- interstitial H in amorphous In-Ga-Zn oxide (In:Ga:Zn = 1:1:2), charge -1, with H bonded to Zn at 1.68 Å, Ga at 1.70 Å, and 2.47 Å from the nearest O: DFT (r2SCAN) (remark: a learned potential made the glass; this method's wavenumbers just missed their lab check) harmonic ν_max of H 1497 cm⁻¹, Bader net charge on hydrogen -0.43 e